Crystal	Space group	System	Functional	Remark	Result
MnCr2S4	C2/m	-	HSE	-	calculated lowest direct bandgap 1.89 eV
spinel FeV2O4	-	-	r2SCAN+U	-	calculated lowest direct bandgap 1.12 eV
trirutile LiFe2F6	P42nm, no. 102	-	r2SCAN+U	-	formation energy per atom -2.74 eV atom⁻¹
NpGe2	C2/c	-	r²SCAN	-	atomic volume 22.1 Å³ per atom
rhombohedral NaYTe2	R-3m, no. 166	-	GGA-PBE	-	formation energy per atom -1.34 eV atom⁻¹
tetragonal FeO(SO4)	P4/n, no. 85	-	r²SCAN	-	maximum local magnetic moment 2.85 Bohr magnetons; μ_0M_s 0.00 T; Fermi-level spin polarization magnitude 0.0 %; energy gain of the FM state over the most stable alternative spin configuration -5 meV per magnetic atom
Ba2PdP2	Immm	-	HSE	-	calculated E_gap 0.00 eV
trigonal MgAlPTe	P3m1, no. 156	-	r²SCAN	-	magnetization M 0.00 μ_B/atom
cubic NbCo2Zn	Fm-3m, no. 225	double counting: fixed, kelvin: 600	PBEsol+DMFT at 600 K with a fixed double counting, paramagnetic	-	band gap of the paramagnetic state from DMFT 0.0 eV; m*/m_band (DMFT) 1.6; γ_DMFT per f.u. 17.5 mJ/(mol K²); largest long-lived local moment along one axis in paramagnetic DMFT 0.4 Bohr magnetons; maximum DMFT instantaneous local moment √⟨m_z²⟩ 1.72 Bohr magnetons
tetragonal Ti4Re2Cu	I4mm, no. 107	-	r²SCAN	-	density 9.86 g/cm3; cohesive energy 5.67 eV atom⁻¹; total DOS at the Fermi energy 0.86 per eV per atom
CdMnI4	Cm	-	r2SCAN+rVV10	the magnetic order is undecided	magnetization M 0.28 μ_B/atom
TlHgInTe4	I-4	-	r2SCAN+rVV10	-	atomic volume 35.4 Å³ per atom
triclinic TiP2Se3S3	P1, no. 1	-	r²SCAN	-	magnetization M 0.00 μ_B/atom
orthorhombic Y2HfO5	Cmcm, no. 63	-	HSE	-	magnetization M 0.00 μ_B/atom
orthorhombic ordered Ba1.5Sr0.5SnO4	Amm2, no. 38	-	r²SCAN	-	formation energy per atom -2.61 eV atom⁻¹
cubic Ti7N8	Fm-3m, no. 225	-	GGA-PBE	-	atomic volume 10.0 Å³ per atom